{"formula": "Ag2HgSiSe2Te2", "sg": "Pm", "case": "-3.6% uniaxial strain along [001]", "xc": "GGA-PBEsol", "remark": "doubtful: the gap is so narrow that the bands may be crossed or inverted", "computed E_g [eV]": 0.12}
{"formula": "Ag1 Al1 Ge1 O4", "sg": "I-4", "xc": "GGA-PBEsol", "E_form [eV per atom]": -1.79}